1. rhombohedral In$_3$Ga$_2$P$_4$Sb in R3m, #160, under biaxial strain of +1.6% in the (0001) plane: N12 lowest optical-branch frequency at the BZ center (negative for an imaginary mode) 26.24 cm^-1